BeSe in P4_2/mnm | HSEsol | formation energy -0.90 eV per atom
TiNBr in Pmmn | PBE | formation energy -1.39 eV per atom